Si₃Ge₅ in P4̄3m, no. 215; r2SCAN+rVV10 (remark: doubtful: it includes the strain energy of another functional's geometry); energy of mixing from Si and Ge in the Fd-3m structure 13.31 meV/atom
GeLuScTiO6 in R3; LDA; volume 11.9 Å³ per atom
rutile GeO₂(110) surface in P4₂/mnm, no. 136, 6.3 Å thin film; PBE; electron affinity 5.97 eV
wurtzite AlAs(101̄0) surface, 3.5 Å thin film; rev-vdW-DF2; calculated band gap 2.57 eV [experimental value: bulk AlAs (F-43m): band gap = 2.16 eV (approximate)]